- zinc-blende AlP (F-43m), H on P's site, neutral, H relaxed off the site, like an interstitial beside a vacancy, 1e20 defects/cm³: r2SCAN + T-matrix and Boltzmann transport (remark: this method missed its lab check) lattice thermal conductivity κL at room temperature in the mass-only approximation for defect scattering 80.8 W/(m·K), κL (300 K, defect IFC perturbation only) 35.7 W/(m·K)
- Cl2 adsorbed on hydroxylated monoclinic HfO2(-111), with 2.3 terminal OH and 2.3 bridging OH per nm², coverage 0.76 per nm², intact: rev-vdW-DF2//r2SCAN+rVV10 (remark: not checked against measurements) adsorption energy, negative when adsorption is favourable -0.68 eV
- low-density amorphous structure of InGaZnO4 at 5.24 grams per cubic centimetre, O atom (bonded to 1 In, 1 Ga and 1 Zn at 1.77 to 2.09 Å), defect-free, quenched sample 2: r2SCAN with semicore states (remark: such values missed their lab check; a learned potential made the glass) NQCC C_Q for ¹⁷O 4.39 MHz
- Hf0.5Zr0.5O2/SiO2 on a (001)-oriented silicon substrate, O atom (bonded to 1 Si at 1.62 Å and 2 Hf at 2.08 to 2.28 Å; 0.5 Å into the amorphous SiO2 from the SiO2/Hf0.5Zr0.5O2 interface nearest the channel's lower face) in a stack: r2SCAN ΔSCF on HSE06 geometries (remark: atoms' shifts narrowly missed their lab check; one small model of the interface) shift in oxygen 1s binding energy from the average for atoms inside the amorphous SiO2 layer atop the channel -0.22 eV